Calculated properties

| Formula | Symmetry | System | measured | Functional | Remark | Result |
|---|---|---|---|---|---|---|
| MnGa₂WO₈ | Cmmm | - | - | r²SCAN + SOC | - | orbital moment μ_L of Mn with magnetisation parallel to [130] -0.016 μ_B; local orbital moment on Mn with [1 −0.30 0] as the spin quantisation axis -0.025 μ_B |
| LaPt₂Zn₅ | Immm | - | - | DFT-r2SCAN | - | principal EFG component V_zz at the Pt site -9.76 ×10²¹ V/m²; η_Q(Pt) 0.85 |
| Mg₃Au₃Al₂ | P6₃/mcm | - | - | DFT-r2SCAN | - | principal EFG component V_zz at the Au site 2.64 ×10²¹ V/m²; η_Q(Au) 0.53 |
| amorphous Sb28Ga10Te62 | - | - | - | r²SCAN with HSE06's shift | a learned potential made the glass; this method failed a lab check: Tauc gap, between like materials | computed Tauc optical gap 0.762 eV |
| Sc₄AuPSe₂ | P2/m | 197Au Mössbauer spectroscopy | - | DFT-r2SCAN | - | ΔE_Q(Au) -1.76 mm/s; principal EFG component V_zz at the Au site -14.5 ×10²¹ V/m²; η_Q(Au) 0.96 |
| double perovskite barium magnesium tungstate | Fm3̄m | La-for-Ba substitution (LaBa), under the most favorable growth conditions for the defect | - | r²SCAN with HSE06 band edges | further charges may be stable | formation energy in the +1 charge state with the Fermi level at the valence band maximum -3.28 eV; formation energy in the 0 charge state with the Fermi level at the valence band maximum 0.38 eV |
| MnPd₆Sn | P4/mmm | - | - | r²SCAN + SOC | - | magnetocrystalline anisotropy constant -0.12 MJ/m³; E_MAE -0.091 meV per magnetic atom |
| Au (001) coating on LiTaO₃ (112̄0) | - | - | - | r²SCAN+rVV10 with HSE06 band edges | - | electron barrier height 1.44 eV |
| SrMo3O6(PO4)2 | P21/m | at 600 K | - | r²SCAN+U | - | κ_lat (b axis) 1.7 W m-1 K-1; c-axis phonon thermal conductivity k_ph 1.4 W m-1 K-1 |
| Mg₂HfO₄ | C2/m | O interstitial (Oᵢ) | - | r²SCAN with HSE06 band edges | further charges may be stable | (0/-2) charge transition level above the VBM 2.39 eV; (0/-2) charge transition level below the CBM 3.09 eV |
| hafnium ditelluride | R3̄m | - | - | r²SCAN+rVV10 | - | visible light transmittance of a 10 nm film 48 % |
| Ca₂Ir₂In | C2/c | - | - | DFT-r2SCAN | - | absolute value of eQV_zz/h at the iridium nucleus 317 MHz; highest NQR transition frequency for Ir 165 MHz |
| CdSnP₂ (100) (I4̄2d) on MgGeAs₂ (001) (I4̄2d), fit 3 | - | - | - | r²SCAN+rVV10 with dielectric-dependent hybrid r²SCAN band edges | not checked against measurements | VBM of the film relative to the substrate -0.06 eV |
| Cu₂InGaS₄ | I4̄2m | - | - | GW (G0W0 from r²SCAN) | - | computed minimum direct band gap 1.37 eV; computed band-gap energy (incl. SOC) 1.35 eV; computed direct band gap with SOC 1.35 eV |
| rock-salt strontia | Fm3̄m | Cl-for-O substitution (ClO) | - | r²SCAN with HSE06 band edges | further charges may be stable | (+1/0) charge transition level above the VBM 4.77 eV |
| wurtz-stannite Cu₂MgSiS₄ | - | using the r²SCAN-relaxed structure | band gap = 3.2 eV (orthorhombic) | G0W0 and the Wannier-Mott model, for the lowest exciton, which may be dark or indirect | with the binding by the Wannier–Mott model | computed opt. band gap 3.14 eV |